First-principles data

Crystal	Symmetry	Case	Method	Remark	Result
WMoS<sub>4</sub>	Pmma, No. 51	nanosheet, 1 layer	PBE+D3(BJ)	-	electron affinity 3.98 eV
Ni<sub>5</sub>Ag<sub>2</sub>	C2/m, No. 12	-	EAM (force field)	-	bulk modulus 121 GPa
β-silicon nitride	-	Bi atom occupying a Si lattice site, 1 in 12	r2SCAN0	doubtful	net spin moment of the cell 0.000 μB; largest spin moment on one atom 0.000 μB
Cs<sub>6</sub>TeSF<sub>2</sub>	Fm-3m, No. 225	-	SevenNet-0+D3(BJ) (machine-learned potential)	-	bulk modulus 18 GPa